Computed values

crystal; system; method; remark; cation off-centering with respect to the anion sublattice in the middle of the film, toward the positive face [Å]
polar o-phase (Pca21) ZrO2 (111) film with 5 layers of metal ions and vacuum on both sides; polarization along c, NH substituted for O on both surfaces, 2 per surface per 46 Å² cell; r²SCAN+rVV10; not checked against measurements; 0.077